Crystal	Symmetry	Case	Theory	Remark	Result
Si(OSiH$_{3}$)$_{2}$(SiH$_{3}$)-H + HF$_{2}$⁻ + NH$_{4}$⁺ (aq), Si-H bond cleavage (Si native oxide cluster model)	-	extra explicit H2O: 3, etchant: 1 mol/L, preassociated, mechanism: associative	ωB97M-V/SMD//B3LYP-D4	this method missed its lab check	electronic complexation energy (reactant complex minus separated reactants) -27.1 kJ/mol; relative electronic energy of TS1 (Si–F bond forming, separated reactants = 0) -26.4 kJ/mol; relative electronic energy of the adduct intermediate (separated reactants set to zero) -34.3 kJ/mol; TS2 electronic energy referenced to the free reactants (Si-H bond-breaking and H-transfer step) 3.6 kJ/mol; ΔE$_{elec}$ of the product complex vs. separated reactants -143.0 kJ/mol
gaseous Ga(OSiH3)	-	name: (siloxo)gallium	G0W0@ωB97X-D3(BJ)//ωB97X-D3(BJ)	not checked against measurements	binding energy of the occupied level numbered 2 from the HOMO, degenerate sets counted once 11.1 eV; binding energy of the occupied level numbered 3 from the HOMO, degenerate sets counted once 13.2 eV; binding energy of the occupied level numbered 4 from the HOMO, degenerate sets counted once 15.0 eV; binding energy of the occupied level numbered 5 from the HOMO, degenerate sets counted once 18.0 eV; binding energy of the occupied level numbered 6 from the HOMO, degenerate sets counted once 26.4 eV; binding energy of the occupied level numbered 7 from the HOMO, degenerate sets counted once 29.6 eV
BaTiO$_{3}$	P4mm	decohesion between adjacent (001) planes, tetragonal perovskite-type, cleavage between planes 1.97 Å apart giving one O-terminated and one Ba-terminated face	r²SCAN+rVV10 on r²SCAN geometries	not checked against measurements; in r2SCAN the structure is unstable, or nearly so, even before it's strained; may depend on the slab's thickness	relaxed W$_{sep}$ (1×1 cell, total for the two surfaces) 3.10 J m⁻²; ideal work of separation W$_{sep}$ to create two unrelaxed surfaces 3.51 J m⁻²
indium zinc oxide (amorphous, 2 In per 1 Zn)	-	In atom (bonded to 5 O at 2.05 to 2.32 Å), pristine, quenched model 4	LAK on r²SCAN geometries	such values missed their lab check, which had only other elements; a learned potential made the glass	indium-115 quadrupolar coupling C_Q 318 MHz